Simulation summary

HSE12s run on SrVP2O8 (C2/m, monoclinic) finished: largest spin moment on one atom = 0.850 μB